First-principles data

Calculations on Mn(H2PO4)2·2H2O in P2_1/c with r2SCAN+U+rVV10 yield a hole mass (at 2° from a) of 9.9 m_e.